formula	space group	theory	lowest optical phonon at the zone centre (negative if imaginary) [cm⁻¹]
hexagonal TaCo6Ge6	No. 191	MACE-MPA-0 (machine-learned potential)	-64.89
monoclinic ordered Sc0.8Ga0.2N	No. 12	PET-MAD-S 1.6+D3(BJ) (machine-learned potential)	118.1